DFT results

According to GGA-PBEsol, Ru<sub>4</sub>Si<sub>3</sub>Ti [Pmmm, No. 47] has an average volume per atom of 12.7 Å3/atom.

According to GGA-PBEsol, La<sub>2</sub>Pd<sub>2</sub>Pt [Immm, No. 71] has an average volume per atom of 22.1 Å3/atom.

According to MACE-MPA-0 (machine-learned potential), Cu<sub>3</sub>OS<sub>4</sub>Sr<sub>2</sub> [Imm2, No. 44] has an average volume per atom of 19.2 Å3/atom.

According to PET-OMAD-S (machine-learned potential), AuTiZn<sub>2</sub> [Fm-3m, No. 225] has an average volume per atom of 14.7 Å3/atom.